Simulation summary

At the DFT (PBEsol) level, LiAuRe2O8 (space group I-4, No. 82) shows a crystal density of 7.465 g/cm³, an average nearest-neighbor distance ⟨d_NN⟩ of 1.847 Å, a unit-cell edge length a of 5.374 Å, a c lattice constant of 10.85 Å and a mean distance between the lithium site and the 8 closest atoms of 2.473 Å.